The Nb(Hf) defect (next to 4 C and 1 N) in Hf8C4N3 (C2/m, monoclinic) (1 in 16) was studied in r²SCAN+SOC (remark: doubtful: it includes the strain energy of another functional's geometry), where its substitution energy E_sub equals 0.70 eV. Within PBEsol+DMFT, the (110) surface of TiMnRuSn (F-43m, cubic) (6.5 Å film) is found to have a largest long-lived d-shell local moment in the paramagnetic state of 3.339 μ_B and a maximum equal-time d-shell moment of 3.513 μ_B. Within PET-OMat-S+D3(BJ) (machine-learned potential), ordered LiBr0.5I0.5 (Cm, monoclinic) is found to have a volume per atom of 27.1 Å³ per atom. The (100) surface of ordered InP0.2As0.8 (I4/mmm, tetragonal) (6.0 Å film) was studied in PET-MAD-S 1.6 (machine-learned potential), where its surface formation energy equals 0.69 J/m².